Computed values

HSE06 hybrid DFT gives the H-decorated V_N near the interface between SiO2 and the polar GaN surfaces (5.9 Å into the GaN from interface 2, the N face, (000-1), of GaN against SiO2) (remark: one site in one model; an unsure charge correction; the passivant doesn't stay bonded at the defect; its depth differs with its charge; not checked against measurements) a H binding energy (positive if bound) relative to interstitial H 4.8 Å into GaN, Fermi level at the GaN VBM of 0.28 eV.